Relaxed structures from a DFT study of these cases:
- B on Si's site with added H near the interface of Si4O5N2 on Si(001)
- B on Si's site near the interface of Si4O5N2 on Si(001)

They can include metastable forms and reference structures, such as a clean host or a free molecule. Learned potentials proposed many of the starting structures, and made any amorphous part.

A periodic cell (BH7N22O54Si153), relaxed in r2SCAN:
237
Lattice="11.5491 0 0 0 11.5491 0 -0.5436 -0.5228 28.8671" pbc="T T T"
O 10.905 7.301 0.167
O 3.297 11.339 0.331
O 0.387 11.367 0.311
Si 10.293 11.434 0.51
Si 9.292 3.856 0.573
O 5.143 6.036 0.598
Si 4.94 11.265 0.628
Si 2.189 3.569 0.654
Si 4.566 7.548 0.656
Si 5.19 3.295 0.828
Si 9.461 7.458 1.007
Si 2.266 7.599 1.016
Si 1.839 11.366 1.128
Si 9.554 1.81 1.826
O 5.546 8.084 1.844
Si 5.464 5.247 2.042
Si 1.786 5.537 2.024
Si 9.545 9.589 1.968
Si 5.481 1.471 2.139
Si 1.831 1.843 2.238
Si 9.371 5.528 2.235
Si 5.528 9.676 2.29
Si 1.811 9.434 2.381
Si 7.572 1.744 3.279
Si 11.351 1.886 3.424
Si 7.382 5.615 3.424
Si 11.398 5.572 3.434
Si 7.608 9.66 3.398
Si 3.641 5.571 3.51
Si 11.333 9.465 3.52
Si 3.692 1.746 3.634
Si 3.681 9.577 3.742
Si 7.49 7.616 4.717
Si 7.581 -0.053 4.821
Si 11.346 -0.084 4.78
Si 7.478 3.673 4.761
Si 11.351 7.508 4.824
Si 3.691 3.703 4.929
Si 11.381 3.728 4.883
Si 3.691 7.525 4.878
Si 3.634 -0.085 5.046
Si 9.401 7.535 6.146
Si 1.655 -0.073 6.24
Si 5.651 -0.092 6.216
Si 9.47 -0.1 6.205
Si 9.408 3.712 6.173
Si 1.735 7.535 6.2
Si 5.627 7.547 6.197
Si 1.752 3.727 6.269
Si 5.619 3.713 6.251
Si 1.667 9.505 7.505
Si 5.653 9.495 7.528
Si 9.442 9.479 7.521
Si 1.712 1.807 7.619
Si 5.62 1.788 7.601
Si 9.447 1.802 7.578
Si 9.411 5.634 7.554
Si 1.774 5.663 7.646
Si 5.597 5.657 7.624
Si 3.65 9.703 8.747
Si 3.671 1.788 8.92
Si 11.348 5.64 8.934
Si 7.54 9.486 8.929
Si 11.352 9.481 8.923
Si 7.53 1.768 8.953
Si 11.355 1.788 8.968
Si 7.524 5.638 8.957
Si 3.683 5.756 9.083
H 3.449 8.316 9.547
Si -0.183 -0.157 10.316
Si 7.518 -0.155 10.324
Si 3.652 -0.115 10.322
Si -0.18 3.703 10.305
Si 3.675 3.701 10.281
Si 7.51 3.688 10.286
Si -0.13 7.578 10.292
Si 7.473 7.576 10.298
B 3.651 7.35 10.438
Si 5.403 7.614 11.503
Si 9.428 3.646 11.623
Si 5.588 3.675 11.645
Si 1.901 7.507 11.572
Si 9.455 7.608 11.617
Si 1.745 -0.189 11.702
Si 5.568 -0.174 11.677
Si 9.448 -0.158 11.689
Si 1.764 3.644 11.653
Si 9.471 5.621 12.841
Si 5.514 5.701 12.834
Si 5.555 1.747 13.027
Si 1.757 5.585 12.957
Si 1.822 9.404 13.041
Si 1.736 1.74 13.071
Si 9.434 1.76 13.06
Si 5.573 9.463 13.065
Si 9.44 9.483 13.072
Si 7.497 5.785 14.028
Si -0.218 5.442 14.24
Si 3.687 5.658 14.315
Si -0.195 1.699 14.447
Si 7.472 1.723 14.387
Si 3.665 1.802 14.446
Si -0.143 9.399 14.37
Si 3.703 9.452 14.521
Si 7.525 9.603 14.483
Si 7.312 3.866 15.277
Si -0.135 7.36 15.527
Si 7.516 7.545 15.59
Si -0.184 -0.26 15.798
Si 3.727 -0.114 15.819
Si -0.273 3.613 15.828
Si 3.602 3.798 15.756
Si 3.723 7.467 15.871
Si 7.605 -0.032 16.044
Si 9.055 3.86 16.739
Si 5.613 4.442 16.802
Si 9.476 7.083 16.775
Si 5.767 6.795 16.95
Si 1.674 6.877 16.93
Si 1.738 0.162 17.026
H 1.718 1.661 17.037
Si 1.69 4.368 17.067
Si 5.572 -0.051 17.312
N 9.275 5.425 17.412
Si 9.675 -0.057 17.467
O 8.294 2.752 17.766
O 1.358 7.841 18.232
O 5.356 10.103 18.216
O 6.038 3.948 18.348
N 5.643 1.337 18.43
N 9.763 7.628 18.417
O 10.237 1.106 18.521
O 6.271 6.97 18.509
O 9.46 10.227 18.463
Si 6.896 2.591 18.602
O 1.965 3.705 18.554
Si 9.689 6 18.948
Si 1.835 -0.062 19.364
Si 9.375 8.929 19.425
O 11.119 5.434 19.463
N 3.551 -0.11 19.619
O 3.404 8.66 19.568
Si 4.418 9.932 19.558
Si 1.795 8.368 19.691
Si 4.532 1.315 19.794
Si 7.124 7.054 19.888
Si 10.856 1.315 20.028
N 1.034 1.479 19.952
Si 1.91 3.031 20.033
N 7.787 8.657 20.017
O 7.404 2.309 20.104
N 8.473 5.918 20.126
N 1.175 9.984 20.061
N 3.474 2.519 20.572
O 1.345 7.094 20.682
O 7.55 -0.309 20.806
Si 0.432 5.694 20.82
O 10.359 9.02 20.768
O 5.401 9.698 20.82
O 10.589 -0.011 20.906
O 10.137 2.497 20.886
H 6.131 6.826 20.938
O 1.312 4.287 20.979
Si 7.006 9.738 21.072
Si 7.044 1.179 21.233
Si -0.116 10.191 21.184
N 5.363 1.158 21.346
Si 9.002 5.643 21.733
N 10.737 5.87 22.033
H 2.898 0.518 22.093
Si 3.874 1.611 22.076
O 8.617 4.152 22.226
Si 9.248 2.669 22.258
O 7.994 1.646 22.454
O 8.087 6.691 22.565
O 7.313 9.271 22.607
O 0.524 10.38 22.676
Si 7.222 7.819 23.323
O 5.633 7.435 23.373
O 3.942 2.052 23.647
O 10.175 2.449 23.556
H 1.243 4.734 23.741
Si 10.949 6.169 23.721
O 10.788 7.755 24.074
Si 1 10.899 24.165
H 7.066 4.388 24.342
N 0.851 5.472 24.312
O 3.22 8.103 24.341
O 2.509 -0.06 24.373
O 9.638 5.541 24.466
O 0.051 0.565 24.636
Si 4.7 7.524 24.693
Si 3.575 1.048 24.917
Si 10.481 1.681 24.941
N 7.827 7.758 24.927
N 0.87 9.493 25.129
N 7.1 4.962 25.174
Si 8.376 6.094 25.324
Si 10.897 8.765 25.346
O 4.909 0.281 25.425
O 4.591 6.04 25.38
O 9.782 9.928 25.442
Si 2.189 8.513 25.547
O 9.202 0.936 25.602
N 5.371 8.633 25.827
O 10.99 2.802 25.977
Si 1.341 5.559 25.967
Si 7.053 8.843 26.04
N 7.266 10.566 26.03
O 3.024 1.961 26.136
Si 5.724 5.157 26.171
O 1.804 7.087 26.22
Si 8.894 11.032 26.249
O 2.469 4.48 26.395
Si 5.926 -0.067 26.658
O 10.874 7.924 26.724
O 2.95 9.391 26.66
N 5.089 3.684 26.797
N 8.861 6.165 26.95
Si 3.395 3.297 27.015
N -0.003 5.267 27.013
Si 4.446 9.115 27.177
O 6.484 1.312 27.306
Si -0.403 3.627 27.351
O 6.284 6.046 27.422
Si 10.451 6.521 27.429
O 7.448 8.393 27.558
O 9.218 11.034 27.844
Si 6.073 2.767 27.931
N 5.091 10.553 27.886
Si 7.617 6.807 27.952
O 0.718 2.84 28.199
O 4.369 7.903 28.226
O 9.886 3.606 28.33
O 7.426 3.462 28.481
H 1.201 7.323 28.53
N 3.184 2.998 28.732

A periodic cell (BH7N22O54Si153, charge -1, net moment 1 μB), relaxed in r2SCAN:
237
Lattice="11.5491 0 0 0 11.5491 0 -0.5436 -0.5228 28.8671" pbc="T T T"
O 10.895 7.29 0.166
O 3.285 11.318 0.319
O 0.376 11.35 0.303
Si 10.28 11.417 0.506
Si 9.281 3.835 0.577
O 5.135 6.017 0.592
Si 4.928 11.245 0.631
Si 2.185 3.55 0.657
Si 4.556 7.528 0.653
Si 5.185 3.276 0.832
Si 9.45 7.442 1.012
Si 2.257 7.58 1.021
Si 1.828 11.346 1.123
Si 9.53 1.782 1.825
O 5.546 8.069 1.828
Si 5.453 5.23 2.042
Si 1.775 5.516 2.026
Si 9.528 9.577 1.964
Si 5.464 1.449 2.14
Si 1.82 1.821 2.238
Si 9.355 5.508 2.234
Si 5.514 9.656 2.292
Si 1.798 9.417 2.381
Si 7.549 1.712 3.292
Si 11.33 1.849 3.414
Si 11.381 5.547 3.43
Si 7.367 5.598 3.427
Si 7.593 9.647 3.4
Si 3.63 5.551 3.511
Si 11.316 9.449 3.514
Si 3.679 1.715 3.641
Si 3.668 9.554 3.744
Si 7.469 7.603 4.714
Si 7.543 -0.084 4.846
Si 7.456 3.651 4.76
Si 11.329 7.49 4.809
Si 11.342 11.44 4.788
Si 3.678 3.677 4.923
Si 11.354 3.691 4.863
Si 3.673 7.503 4.883
Si 3.621 11.435 5.06
Si 9.382 7.527 6.138
Si 9.454 -0.113 6.196
Si 1.722 3.67 6.237
Si 9.389 3.696 6.169
Si 1.7 7.522 6.185
Si 5.615 7.546 6.2
Si 5.604 3.687 6.256
Si 1.647 11.418 6.261
Si 5.616 11.39 6.266
Si 9.386 5.625 7.545
Si 1.693 9.458 7.54
Si 9.414 9.475 7.512
Si 1.716 1.768 7.614
Si 5.601 1.758 7.604
Si 9.439 1.787 7.576
Si 1.722 5.615 7.573
Si 5.568 5.649 7.607
Si 5.534 9.437 7.61
Si 3.666 1.732 8.94
Si 7.52 1.756 8.949
Si 11.331 5.631 8.914
Si 7.503 9.485 8.905
Si 11.334 9.474 8.893
Si 11.355 1.774 8.959
Si 7.498 5.636 8.951
Si 3.601 5.79 8.986
Si 3.56 9.288 8.959
B 3.38 7.546 10.034
Si 3.662 3.721 10.23
Si -0.173 -0.172 10.304
Si 7.518 -0.167 10.323
Si -0.177 3.697 10.288
Si 7.512 3.686 10.276
Si -0.137 7.582 10.267
Si 7.597 7.587 10.281
Si 3.651 11.298 10.262
H 4.472 7.692 10.723
Si 1.895 7.547 11.455
Si 9.435 3.649 11.613
Si 1.774 3.657 11.631
Si 5.576 3.692 11.61
Si 9.513 7.614 11.622
Si 1.775 -0.182 11.679
Si 5.554 -0.168 11.657
Si 9.461 -0.157 11.676
Si 5.834 7.69 11.785
Si 9.49 5.623 12.835
Si 1.78 5.632 12.887
Si 5.54 5.681 12.864
Si 1.754 1.749 13.046
Si 5.565 1.764 13.003
Si 9.451 1.762 13.047
Si 1.86 9.406 12.998
Si 9.479 9.497 13.075
Si 5.684 9.561 13.161
Si 7.529 5.783 14.041
Si -0.178 5.459 14.211
Si 3.68 5.681 14.294
Si -0.17 1.708 14.431
Si 7.489 1.73 14.373
Si 3.681 1.815 14.429
Si -0.09 9.407 14.355
Si 3.734 9.461 14.506
Si 7.609 9.658 14.547
Si 7.359 3.861 15.284
Si -0.105 7.369 15.513
Si 7.548 7.562 15.586
Si 3.625 3.814 15.736
Si -0.157 -0.251 15.787
Si 3.757 -0.101 15.809
Si -0.237 3.627 15.809
Si 3.748 7.482 15.861
Si 7.662 0.01 16.073
Si 9.094 3.865 16.746
Si 5.643 4.45 16.786
Si 9.506 7.093 16.762
Si 5.795 6.805 16.935
Si 1.701 6.885 16.919
Si 1.766 0.178 17.017
H 1.747 1.676 17.045
Si 1.721 4.378 17.056
Si 5.605 -0.033 17.308
N 9.308 5.438 17.406
Si 9.707 -0.029 17.467
O 8.335 2.786 17.807
O 1.38 7.843 18.23
O 5.38 10.12 18.215
O 6.053 3.961 18.342
N 5.67 1.351 18.438
N 9.786 7.643 18.41
O 10.279 1.125 18.527
O 6.286 6.981 18.503
O 9.49 10.251 18.468
Si 6.92 2.612 18.609
O 1.991 3.72 18.552
Si 9.712 6.016 18.939
Si 1.857 -0.048 19.354
Si 9.398 8.945 19.414
O 11.139 5.448 19.463
Si 4.439 9.945 19.55
N 3.573 -0.098 19.62
O 3.424 8.674 19.564
Si 1.814 8.379 19.684
Si 4.555 1.326 19.794
Si 7.144 7.068 19.875
Si 10.886 1.329 20.033
N 1.063 1.493 19.959
Si 1.936 3.046 20.028
N 7.809 8.671 20.009
O 7.411 2.328 20.12
N 8.493 5.931 20.118
N 1.195 9.995 20.056
N 3.498 2.532 20.576
O 1.362 7.109 20.684
O 7.568 -0.3 20.814
Si 0.451 5.707 20.818
O 10.377 9.032 20.764
O 5.419 9.706 20.816
O 10.616 0.004 20.913
O 10.159 2.506 20.892
H 6.155 6.843 20.93
O 1.335 4.301 20.978
Si 7.024 9.744 21.067
Si 7.057 1.187 21.238
Si -0.096 10.199 21.178
N 5.377 1.159 21.354
Si 9.016 5.649 21.723
N 10.751 5.873 22.031
H 2.905 0.524 22.087
Si 3.886 1.612 22.075
O 8.631 4.158 22.219
Si 9.263 2.675 22.257
O 8.01 1.652 22.46
O 8.096 6.689 22.56
O 7.321 9.267 22.603
O 0.537 10.374 22.674
Si 7.226 7.814 23.317
O 5.636 7.43 23.367
O 3.949 2.048 23.649
O 10.185 2.452 23.559
H 1.249 4.728 23.74
Si 10.953 6.162 23.721
O 10.791 7.747 24.075
Si 1.002 10.893 24.166
H 7.069 4.378 24.335
N 0.851 5.46 24.315
O 3.219 8.087 24.336
O 2.509 -0.064 24.369
O 9.639 5.534 24.461
O 0.05 0.557 24.637
Si 4.701 7.511 24.688
Si 3.576 1.042 24.917
Si 10.478 1.673 24.941
N 7.827 7.748 24.922
N 0.87 9.485 25.128
N 7.102 4.949 25.168
Si 8.376 6.084 25.32
Si 10.896 8.756 25.347
O 4.906 0.269 25.424
O 4.594 6.023 25.367
O 9.78 9.917 25.435
Si 2.188 8.501 25.543
O 9.194 0.922 25.586
N 5.368 8.617 25.824
O 10.976 2.79 25.985
Si 1.337 5.548 25.971
Si 7.049 8.83 26.037
N 7.261 10.552 26.025
O 3.02 1.954 26.131
Si 5.724 5.14 26.166
O 1.8 7.077 26.216
Si 8.888 11.021 26.242
O 2.469 4.471 26.398
O 2.951 9.382 26.65
Si 5.919 -0.084 26.661
O 10.871 7.914 26.723
N 5.087 3.67 26.794
N 8.859 6.154 26.945
Si 3.392 3.286 27.02
N -0.008 5.255 27.013
Si 4.442 9.097 27.177
O 6.478 1.296 27.304
Si -0.408 3.615 27.359
O 6.283 6.034 27.413
Si 10.446 6.511 27.431
O 7.445 8.379 27.553
O 9.214 11.025 27.833
Si 6.068 2.751 27.934
N 5.087 10.534 27.885
Si 7.614 6.792 27.953
O 0.72 2.828 28.192
O 4.354 7.876 28.213
O 9.886 3.594 28.342
O 7.427 3.445 28.464
H 1.196 7.299 28.531
N 3.181 2.981 28.731

A periodic cell (BH7N22O54Si153, charge -1, net moment 1 μB), relaxed in r2SCAN:
237
Lattice="11.5491 0 0 0 11.5491 0 -0.5436 -0.5228 28.8671" pbc="T T T"
O 10.91 7.278 0.164
O 0.397 11.33 0.294
O 3.301 11.302 0.318
Si 10.303 11.403 0.511
Si 9.3 3.822 0.58
O 5.148 6.005 0.588
Si 4.942 11.235 0.631
Si 2.197 3.542 0.663
Si 4.57 7.516 0.65
Si 5.194 3.265 0.832
Si 9.468 7.431 1.013
Si 2.272 7.566 1.02
Si 1.845 11.33 1.122
Si 9.566 1.766 1.832
O 5.563 8.056 1.822
Si 5.469 5.218 2.039
Si 1.793 5.504 2.031
Si 9.551 9.564 1.969
Si 5.483 1.436 2.135
Si 1.84 1.804 2.236
Si 9.377 5.495 2.235
Si 5.534 9.643 2.287
Si 1.817 9.403 2.381
Si 7.575 1.689 3.274
Si 11.366 1.831 3.435
Si 11.402 5.533 3.437
Si 7.386 5.578 3.422
Si 7.612 9.629 3.395
Si 3.65 5.539 3.513
Si 11.339 9.432 3.521
Si 3.698 1.699 3.637
Si 3.689 9.538 3.741
Si 7.479 3.619 4.739
Si 7.49 7.586 4.707
Si 11.356 7.474 4.818
Si 7.569 11.449 4.837
Si 11.377 11.412 4.809
Si 3.699 3.662 4.921
Si 11.387 3.682 4.878
Si 3.697 7.489 4.885
Si 3.643 11.42 5.056
Si 9.4 7.505 6.13
Si 5.633 3.658 6.234
Si 9.402 3.666 6.151
Si 1.732 7.507 6.196
Si 5.641 7.529 6.195
Si 9.474 11.414 6.196
Si 1.76 3.674 6.261
Si 1.688 11.385 6.288
Si 5.641 11.377 6.253
Si 9.398 5.591 7.516
Si 9.439 9.451 7.51
Si 5.615 1.739 7.595
Si 1.729 1.754 7.616
Si 9.448 1.766 7.571
Si 1.783 5.621 7.612
Si 5.615 5.611 7.575
Si 1.757 9.421 7.583
Si 5.573 9.43 7.596
Si 3.677 1.722 8.934
Si 7.528 1.742 8.944
Si 7.525 5.621 8.938
Si 11.338 5.593 8.88
Si 7.528 9.459 8.903
Si 11.361 9.457 8.888
Si 11.363 1.754 8.957
Si 3.705 5.789 9.02
Si 3.651 9.252 9.013
Si 3.686 3.702 10.232
Si -0.163 7.534 10.213
B 3.702 7.534 10.175
Si 7.51 -0.184 10.313
Si -0.173 3.681 10.284
Si 7.511 3.673 10.268
Si 7.477 7.565 10.285
Si 3.66 11.294 10.262
Si -0.182 11.356 10.308
Si 1.963 7.227 11.197
Si 5.365 7.615 11.428
Si 1.781 3.633 11.618
Si 9.433 3.64 11.601
Si 5.584 3.677 11.621
Si 9.465 7.599 11.601
Si 5.547 -0.178 11.658
Si 9.446 -0.162 11.673
Si 1.768 -0.136 11.67
H 1.87 8.434 12.372
Si 9.474 5.617 12.821
Si 5.517 5.723 12.787
Si 1.79 5.58 12.877
Si 5.557 1.75 13.003
Si 9.434 1.761 13.044
Si 5.567 9.456 13.033
Si 1.746 1.76 13.053
Si 9.435 9.487 13.06
Si 1.8 9.739 13.297
Si 7.494 5.797 13.999
Si -0.189 5.487 14.186
Si 3.695 5.693 14.276
Si -0.19 1.73 14.425
Si 7.47 1.734 14.372
Si 3.675 1.83 14.431
Si -0.207 9.464 14.448
Si 7.513 9.612 14.466
Si 3.758 9.512 14.576
Si 7.313 3.881 15.258
Si -0.121 7.38 15.517
Si 7.521 7.555 15.567
Si 3.607 3.834 15.729
Si -0.209 -0.187 15.833
Si 3.752 -0.056 15.842
Si -0.259 3.657 15.791
Si 3.729 7.486 15.859
Si 7.607 -0.021 16.031
Si 9.062 3.887 16.715
Si 5.62 4.461 16.787
Si 9.481 7.103 16.756
Si 5.777 6.811 16.933
Si 1.685 6.896 16.92
Si 1.744 0.195 17.027
H 1.727 1.694 17.059
Si 1.699 4.39 17.051
Si 5.588 -0.018 17.317
N 9.281 5.447 17.401
Si 9.661 -0.005 17.488
O 8.307 2.785 17.759
O 1.369 7.86 18.227
O 5.372 10.133 18.223
O 6.047 3.971 18.34
N 5.663 1.364 18.441
N 9.763 7.653 18.403
O 1.971 3.725 18.544
O 6.285 6.992 18.496
O 9.467 10.26 18.471
O 10.215 1.143 18.565
Si 6.913 2.62 18.599
Si 9.695 6.024 18.932
Si 1.843 -0.036 19.358
Si 9.38 8.952 19.415
O 11.127 5.463 19.453
N 3.561 -0.084 19.622
O 3.414 8.686 19.567
Si 4.428 9.958 19.556
Si 1.804 8.39 19.683
Si 4.543 1.341 19.791
Si 7.133 7.074 19.874
N 1.042 1.503 19.959
Si 1.919 3.055 20.023
N 7.795 8.677 20.017
Si 10.865 1.338 20.053
O 7.423 2.333 20.104
N 8.483 5.936 20.116
N 1.183 10.006 20.055
N 3.481 2.542 20.572
O 1.352 7.118 20.679
O 7.558 -0.291 20.816
Si 0.44 5.717 20.81
O 10.367 9.037 20.759
O 5.407 9.72 20.824
O 10.607 0.01 20.932
O 10.156 2.52 20.917
H 6.141 6.841 20.925
O 1.322 4.312 20.969
Si 7.013 9.754 21.074
Si 7.052 1.201 21.229
Si -0.105 10.202 21.181
N 5.372 1.183 21.346
Si 9.01 5.658 21.722
N 10.745 5.879 22.026
H 2.902 0.535 22.087
Si 3.88 1.626 22.073
O 8.618 4.171 22.227
Si 9.25 2.689 22.273
O 7.994 1.667 22.459
O 8.097 6.705 22.555
O 7.312 9.278 22.61
O 0.539 10.363 22.674
Si 7.227 7.822 23.32
O 5.639 7.428 23.369
O 3.948 2.051 23.65
O 10.164 2.462 23.578
H 1.242 4.719 23.734
Si 10.955 6.163 23.717
O 10.799 7.747 24.075
Si 1.004 10.889 24.163
H 7.069 4.386 24.33
N 0.853 5.456 24.308
O 3.225 8.086 24.336
O 2.511 -0.064 24.367
O 9.641 5.537 24.457
O 0.047 0.556 24.618
Si 4.706 7.508 24.69
Si 3.581 1.039 24.916
Si 10.482 1.67 24.947
N 7.832 7.749 24.923
N 0.876 9.485 25.13
N 7.106 4.95 25.168
Si 8.38 6.085 25.32
Si 10.904 8.754 25.349
O 4.911 0.264 25.42
O 4.599 6.021 25.372
O 9.787 9.915 25.439
Si 2.193 8.498 25.542
O 9.205 0.92 25.605
N 5.375 8.614 25.825
O 11.004 2.78 25.986
Si 1.344 5.541 25.965
Si 7.055 8.827 26.042
N 7.269 10.549 26.027
O 3.029 1.948 26.134
Si 5.731 5.138 26.17
O 1.804 7.071 26.209
Si 8.896 11.015 26.252
O 2.475 4.464 26.393
Si 5.925 -0.089 26.658
O 10.879 7.909 26.723
O 2.956 9.375 26.652
N 5.096 3.666 26.796
N 8.867 6.152 26.944
Si 3.401 3.282 27.021
N 0.001 5.249 27.009
Si 4.448 9.092 27.178
O 6.484 1.292 27.299
Si -0.395 3.609 27.359
O 6.293 6.028 27.416
Si 10.456 6.505 27.429
O 7.451 8.374 27.557
O 9.222 11.011 27.843
Si 6.076 2.744 27.936
N 5.095 10.528 27.883
Si 7.625 6.788 27.957
O 0.726 2.824 28.203
O 4.362 7.868 28.211
O 9.888 3.585 28.328
O 7.436 3.429 28.479
H 1.211 7.282 28.53
N 3.189 2.974 28.731

A periodic cell (BH7N22O54Si153, charge -2), relaxed in r2SCAN:
237
Lattice="11.5491 0 0 0 11.5491 0 -0.5436 -0.5228 28.8671" pbc="T T T"
O 10.91 7.291 0.164
O 0.393 11.349 0.304
O 3.3 11.317 0.323
Si 10.298 11.417 0.519
Si 9.301 3.833 0.586
O 5.144 6.02 0.594
Si 4.942 11.248 0.639
Si 2.195 3.554 0.664
Si 4.57 7.532 0.657
Si 5.194 3.279 0.84
Si 9.469 7.447 1.017
Si 2.272 7.585 1.027
Si 1.844 11.347 1.131
Si 9.56 1.782 1.844
O 5.568 8.074 1.823
Si 5.467 5.235 2.047
Si 1.793 5.521 2.032
Si 9.549 9.578 1.978
Si 5.481 1.452 2.148
Si 1.838 1.821 2.244
Si 9.375 5.513 2.237
Si 5.533 9.659 2.299
Si 1.816 9.42 2.391
Si 7.571 1.712 3.298
Si 11.363 1.847 3.443
Si 7.386 5.6 3.429
Si 11.402 5.555 3.437
Si 7.611 9.647 3.411
Si 3.647 5.556 3.52
Si 11.338 9.449 3.531
Si 3.693 1.717 3.651
Si 3.687 9.555 3.753
Si 7.489 7.602 4.725
Si 7.48 3.653 4.762
Si 11.357 7.492 4.83
Si 11.375 11.429 4.821
Si 7.566 -0.083 4.856
Si 3.694 3.682 4.933
Si 11.384 3.705 4.875
Si 3.695 7.506 4.898
Si 3.639 11.437 5.07
Si 9.405 7.526 6.15
Si 9.414 3.7 6.168
Si 1.729 7.528 6.215
Si 5.637 7.549 6.214
Si 9.474 11.433 6.214
Si 1.747 3.695 6.264
Si 5.625 3.687 6.253
Si 1.684 11.401 6.303
Si 5.636 11.396 6.272
Si 9.441 9.469 7.532
Si 1.722 1.781 7.617
Si 5.612 1.765 7.606
Si 9.454 1.796 7.577
Si 1.771 5.635 7.623
Si 5.596 5.639 7.608
Si 9.415 5.621 7.551
Si 1.759 9.44 7.608
Si 5.565 9.447 7.62
Si 3.666 1.743 8.931
Si 7.535 1.764 8.944
Si 7.525 5.635 8.947
Si 11.353 5.642 8.932
Si 7.527 9.471 8.92
Si 11.362 9.469 8.915
Si 11.363 1.776 8.969
Si 3.674 5.811 9.045
Si 3.649 9.266 9.05
Si 3.68 3.715 10.241
B 3.648 7.538 10.208
Si -0.168 -0.167 10.322
Si 7.54 -0.156 10.313
Si -0.171 3.7 10.3
Si 7.509 3.687 10.281
Si -0.13 7.583 10.302
Si 7.472 7.567 10.3
Si 3.662 11.329 10.267
Si 5.342 7.591 11.398
Si 1.969 7.557 11.477
Si 5.575 -0.125 11.617
Si 9.433 3.65 11.618
Si 1.784 3.662 11.64
Si 5.579 3.686 11.638
Si 9.45 7.62 11.622
Si 1.779 -0.175 11.683
Si 9.46 -0.174 11.687
H 3.832 9.514 12.027
Si 9.47 5.629 12.836
Si 5.513 5.731 12.794
Si 1.78 5.639 12.898
Si 5.263 9.476 12.863
Si 1.743 1.75 13.047
Si 5.572 1.753 13.01
Si 9.44 1.754 13.046
Si 1.882 9.415 13.002
Si 9.403 9.488 13.102
Si 7.488 5.811 14.013
Si -0.192 5.467 14.206
Si 3.691 5.68 14.293
Si -0.125 9.402 14.313
Si -0.184 1.699 14.429
Si 7.481 1.724 14.383
Si 3.674 1.802 14.429
Si 7.42 9.643 14.419
Si 3.667 9.444 14.593
Si 7.319 3.878 15.255
Si -0.133 7.379 15.507
Si 7.516 7.594 15.559
Si 3.61 3.809 15.731
Si -0.19 -0.271 15.775
Si 3.735 -0.101 15.834
Si -0.262 3.624 15.793
Si 3.725 7.464 15.898
Si 7.63 -0.053 16.024
Si 9.066 3.875 16.715
Si 9.469 7.094 16.741
Si 5.623 4.447 16.785
Si 5.791 6.796 16.927
Si 1.668 6.868 16.917
Si 1.73 0.184 17.008
Si 1.693 4.369 17.045
H 1.684 1.681 17.05
Si 5.599 -0.04 17.296
N 9.286 5.436 17.4
Si 9.673 -0.034 17.45
O 8.316 2.78 17.771
O 1.359 7.828 18.237
O 5.38 10.12 18.225
O 6.044 3.954 18.342
N 5.663 1.345 18.432
N 9.761 7.644 18.397
O 10.253 1.118 18.526
O 1.969 3.714 18.547
O 6.289 6.97 18.5
O 9.478 10.256 18.476
Si 6.913 2.605 18.589
Si 9.701 6.018 18.924
Si 1.844 -0.051 19.34
Si 9.385 8.944 19.405
O 11.129 5.456 19.46
Si 4.43 9.945 19.547
N 3.56 -0.099 19.62
O 3.414 8.672 19.564
Si 1.805 8.374 19.678
Si 4.545 1.324 19.779
Si 7.14 7.063 19.868
Si 10.871 1.322 20.023
N 1.048 1.489 19.959
Si 1.92 3.04 20.019
N 7.799 8.667 20.014
O 7.419 2.319 20.1
N 8.492 5.93 20.118
N 1.187 9.991 20.053
N 3.484 2.529 20.569
O 1.359 7.107 20.691
O 7.56 -0.305 20.817
Si 0.446 5.707 20.81
O 10.367 9.026 20.759
O 5.406 9.705 20.821
O 10.607 0.001 20.918
O 10.154 2.502 20.894
H 6.156 6.835 20.93
O 1.324 4.299 20.974
Si 7.012 9.741 21.064
Si 7.051 1.188 21.222
Si -0.105 10.194 21.169
N 5.372 1.166 21.342
Si 9.016 5.648 21.717
N 10.75 5.871 22.031
H 2.904 0.522 22.088
Si 3.881 1.613 22.062
O 8.631 4.159 22.223
Si 9.256 2.673 22.253
O 7.997 1.656 22.451
O 8.102 6.685 22.568
O 7.312 9.266 22.605
O 0.533 10.367 22.671
Si 7.23 7.812 23.316
O 5.641 7.42 23.374
O 3.949 2.046 23.642
O 10.171 2.448 23.563
H 1.273 4.753 23.724
Si 10.955 6.162 23.717
O 10.793 7.748 24.073
Si 1.004 10.89 24.155
H 7.072 4.388 24.336
N 0.856 5.462 24.314
O 3.227 8.086 24.339
O 2.511 -0.065 24.37
O 9.649 5.535 24.47
O 0.052 0.554 24.628
Si 4.709 7.51 24.694
Si 3.582 1.042 24.91
Si 10.483 1.671 24.94
N 7.832 7.751 24.923
N 0.877 9.484 25.125
N 7.109 4.952 25.174
Si 8.383 6.089 25.322
Si 10.903 8.756 25.346
O 4.912 0.269 25.422
O 4.601 6.025 25.38
O 9.788 9.917 25.444
Si 2.195 8.501 25.544
O 9.206 0.923 25.602
N 5.375 8.621 25.825
O 10.997 2.785 25.982
Si 1.345 5.546 25.969
Si 7.057 8.832 26.039
N 7.27 10.555 26.029
O 3.032 1.955 26.13
Si 5.734 5.142 26.176
O 1.809 7.075 26.217
Si 8.898 11.02 26.255
O 2.477 4.47 26.396
Si 5.925 -0.082 26.661
O 10.883 7.912 26.721
O 2.957 9.383 26.651
N 5.098 3.672 26.801
N 8.868 6.159 26.947
Si 3.402 3.286 27.023
N 0 5.253 27.01
Si 4.449 9.101 27.18
O 6.482 1.298 27.303
Si -0.397 3.612 27.357
O 6.296 6.034 27.421
Si 10.457 6.51 27.431
O 7.452 8.381 27.555
O 9.223 11.02 27.846
Si 6.077 2.751 27.944
N 5.094 10.536 27.886
Si 7.627 6.796 27.96
O 0.73 2.83 28.197
O 4.362 7.876 28.211
O 9.89 3.587 28.331
O 7.439 3.436 28.479
H 1.212 7.302 28.536
N 3.19 2.981 28.733
